{"compound": "MoOF4* dissociation to MoOF3* + F* on Zn/Mo(110) with 14.3 Zn atoms/nm²", "system": "lateral cell area: 1.12 nm²", "method": "rev-vdW-DF2", "remark": "DFT didn't follow the whole path", "stretched Mo-F bond length in the TS geometry (bond breaking) [Å]": 3.21, "modulus of the imaginary harmonic frequency of the transition structure on a rigid slab [cm⁻¹]": 23, "net Bader charge of the adsorbate at the transition state [e]": -1.32, "ΔE_ZPE‡ for the forward reaction [eV]": -0.03}